Compound, Space group, System, Functional, DOS near E_F (about ±0.4 eV) [states/eV per atom]
YGaAl2, P4/mmm, "neutral Ga vacancy, 32-atom cell", HSE06 hybrid DFT, 0.322